First-principles data

Within DFT-LDA, a neutral As-on-In antisite (site 2 of 6) in In3AlN2As2 (Pm) (32-atom cell) is found to have a density of states within about 0.4 eV of the Fermi energy of 0.110 states/eV per atom.
Within HSE06 hybrid DFT, a neutral Mg vacancy (14-fold site) in Mg4Pd3Au (R-3m) (32-atom cell) is found to have a density of states within about 0.4 eV of the Fermi energy of 0.292 states/eV per atom.